1. SbSeS5 (space group P1): r2SCAN+rVV10 and r2SCAN (remark: signs depend on the cell's orientation) piezoelectric coefficient e31 -0.13 C m⁻², piezoelectric coefficient e32 -0.13 C m⁻², piezoelectric coefficient e33 -0.17 C m⁻², piezoelectric coefficient e34 -0.07 C m⁻², piezoelectric coefficient e35 0.08 C m⁻², piezoelectric coefficient e36 0.02 C m⁻²
2. ZnGeAs2 (zinc germanium diarsenide) (space group No. 115): r2SCAN meta-GGA arithmetic mean of the phonon frequencies 175 1/cm, ΘD from the first moment of the phonon DOS 337 K, largest phonon DOS gap 0 1/cm, phonon zero-point energy EZP 32.6 meV per atom, specific heat at constant volume at 298 K 0.323 J/g·K [measured: ZnGeAs2 (I-42d): Debye temperature 263 K (from elastic constants)]